Calculated properties

compound & system & functional & remark & O K-edge absorption cross section at the 1st of 2 peaks [Mb] & maximum cross-section σ_max of O K-edge absorption peak 2 of 2 [Mb] \\
\hline
amorphous InGaZnO4 (a-InGaZnO4) & O atom (neighbours Ga at 1.86 Å (which has 4 O), Ga at 1.88 Å (4 O), Zn at 2.05 Å (5 O)), pristine, quenched model 1, 1 eV broadening, energies calibrated against the measured ZnO peak & LAK with a full core hole on r2SCAN geometries & not checked against measurements; a learned potential made the glass & 1.07 & 0.76 \\